[r²SCAN+rVV10] amorphous Zn46In26Si15Mg13 oxide (remark: a learned potential made the glass): Born effective charge averaged over In atoms = 3.12 e, Born effective charge averaged over Mg atoms = 2.06 e, Born effective charge averaged over O atoms = -1.97 e, Born effective charge averaged over Si atoms = 3.19 e, Born effective charge averaged over Zn atoms = 2.07 e